First-principles data

With r2SCAN+rVV10, we obtain for NaCl-type thulium bismuthide a root-mean-square displacement of Tm along one axis at 298 K of 0.092 Å and a root-mean-square displacement of Bi along one axis at 298 K of 0.084 Å.

With r2SCAN+rVV10, we obtain for tetragonal Sr₄SeS₃ (P4/mmm, no. 123) a maximum phonon frequency of 287 cm^-1, a highest long-wavelength LO phonon frequency ωLO of 287 cm^-1, a DOS-weighted average phonon frequency ωav of 151 cm^-1, a ΘD from the first moment of the phonon DOS of 290 K, a largest phonon band gap of 0 cm^-1 and a zero-point energy (ZPE) of 28.1 meV per atom.